Computed values

Q: What does HSE12s give for PtAu3 (space group #221) (in the PtPd3 lattice)?
A: The average DOS within approximately ±0.2 eV of the Fermi level is 0.277 states/eV per atom and the mean carrier speed at the Fermi energy is 10.97 10⁵ m/s.

Q: What does PBEsol give for TiMo3CN (space group #44)?
A: The average DOS within approximately ±0.2 eV of the Fermi level is 0.487 states/eV per atom, the G_VRH is 152.2 GPa, the modulus of elasticity (Hill average) is 383.9 GPa, the direction-averaged Drude plasma frequency is 4.060 eV, the bulk resistivity × MFP, directional mean is 12.24 10⁻¹⁶ Ω m² and the Poisson's ratio (Hill) is 0.261.

Q: What does r²SCAN give for Rh5Al (space group #123)?
A: The average DOS within approximately ±0.2 eV of the Fermi level is 1.046 states/eV per atom, the direction-averaged Drude plasma frequency is 6.188 eV, the Drude ħω_p (ab-plane component) is 6.677 eV, the bulk resistivity × MFP, directional mean is 6.253 10⁻¹⁶ Ω m², the product of resistivity and electron mean free path in the ab plane is 5.343 10⁻¹⁶ Ω m² and the c-axis resistivity–mean free path product is 9.483 10⁻¹⁶ Ω m².

Task: estimate the r²SCAN result for Hg3SbS4 (space group #215).
Answer: average DOS within approximately ±0.2 eV of the Fermi level 0.618 states/eV per atom

Task: estimate the optB88-vdW result for Nb3W4Mo (space group #123).
Answer: average DOS within approximately ±0.2 eV of the Fermi level 0.497 states/eV per atom

Task: estimate the LDA result for Ti3MoSi2 (space group Fmm2) (+1% uniaxial strain along [010]).
Answer: average DOS within approximately ±0.2 eV of the Fermi level 0.745 states/eV per atom, E_strained − E_unstrained 1.365 meV atom⁻¹ and σ_uniaxial (tensile > 0) 2.904 GPa

Task: estimate the vdW-DF3-opt1 result for Sc2GeSe (space group #166) (in the Sc2GeS lattice).
Answer: average DOS within approximately ±0.2 eV of the Fermi level 0.240 states/eV per atom and mean carrier speed at the Fermi energy 5.216 10⁵ m/s

Task: estimate the WC result for ordered Ta0.5Nb0.5W (space group #10).
Answer: average DOS within approximately ±0.2 eV of the Fermi level 0.736 states/eV per atom and mean carrier speed at the Fermi energy 5.562 10⁵ m/s

Q: What does PBEsol give for Ti6InBi (space group #200)?
A: The average DOS within approximately ±0.2 eV of the Fermi level is 1.621 states/eV per atom, the G_VRH is 31.79 GPa, the modulus of elasticity (Hill average) is 87.50 GPa, the elastic stiffness c11 is 208.6 GPa, the elastic stiffness c12 is 72.72 GPa and the elastic stiffness c44 is 18.06 GPa.

Task: estimate the r²SCAN+rVV10 result for YCl (space group #166) (remark: doubtful: a missing or small moment may come from starting with too little spin, or none).
Answer: average DOS within approximately ±0.2 eV of the Fermi level 1.843 states/eV per atom and mean carrier speed at the Fermi energy 0.867 10⁵ m/s

Q: What does LDA give for Pt3Se2 (space group #155)?
A: The average DOS within approximately ±0.2 eV of the Fermi level is 0.373 states/eV per atom.

Q: What does SG4 give for BaPtInSn2 (space group #44) (under biaxial strain of -1.6% in the (001) plane)?
A: The average DOS within approximately ±0.2 eV of the Fermi level is 0.383 states/eV per atom, the E_strained − E_unstrained is 4.150 meV atom⁻¹ and the mean in-plane stress σ∥ (positive = tensile) is -1.503 GPa.

Task: estimate the LDA (VWN) result for CaTi2N3 (space group #71).
Answer: average DOS within approximately ±0.2 eV of the Fermi level 0.374 states/eV per atom

Task: estimate the HSE12s result for CuNb2S5O (space group #1) (uniaxial strain ε = +1.5% along [010]).
Answer: average DOS within approximately ±0.2 eV of the Fermi level 0.205 states/eV per atom, E_strained − E_unstrained 0.756 meV atom⁻¹ and σ_uniaxial (tensile > 0) 0.785 GPa

Task: estimate the PBEsol result for ZrCo2P2 (space group #164) (pressure: 3 GPa).
Answer: average DOS within approximately ±0.2 eV of the Fermi level 0.815 states/eV per atom

Q: What does PBEsol give for Ba2Mn3As2O2 (space group #119)?
A: The average DOS within approximately ±0.2 eV of the Fermi level is 0.410 states/eV per atom, the spin polarization near EF is -43.87 % and the maximum local spin moment is 3.607 μ_B.

Task: estimate the HSE06 result for ordered Mg0.5Zn0.5Y (space group #123).
Answer: average DOS within approximately ±0.2 eV of the Fermi level 0.695 states/eV per atom, mean carrier speed at the Fermi energy 3.423 10⁵ m/s, G_VRH 22.37 GPa, modulus of elasticity (Hill average) 58.30 GPa, elastic stiffness c11 70.66 GPa and elastic stiffness c12 32.38 GPa

Task: estimate the r²SCAN+SOC result for CuZn2WAs4 (space group I-42m).
Answer: average DOS within approximately ±0.2 eV of the Fermi level 0.497 states/eV per atom

Task: estimate the HSE06 result for TiSnTe4 (space group P3m1) (-1.5% biaxial strain in the (0001) plane).
Answer: average DOS within approximately ±0.2 eV of the Fermi level 0.266 states/eV per atom

Q: What does HSE12s give for Ti2ZnN (space group P63/mmc)?
A: The average DOS within approximately ±0.2 eV of the Fermi level is 0.354 states/eV per atom.

Task: estimate the r²SCAN+D4 result for CaMgZn2Ga (space group I-4m2).
Answer: average DOS within approximately ±0.2 eV of the Fermi level 0.444 states/eV per atom

Q: What does r²SCAN+rVV10 give for Ti2MoNi (space group #123)?
A: The average DOS within approximately ±0.2 eV of the Fermi level is 0.868 states/eV per atom and the mean carrier speed at the Fermi energy is 3.198 10⁵ m/s.

Q: What does HSE06 give for Mo4SnGeC2 (space group #187)?
A: The average DOS within approximately ±0.2 eV of the Fermi level is 0.452 states/eV per atom.

Q: What does SG4 give for BaCaIr2Ge6 (space group Amm2) (at 9 GPa)?
A: The average DOS within approximately ±0.2 eV of the Fermi level is 0.345 states/eV per atom.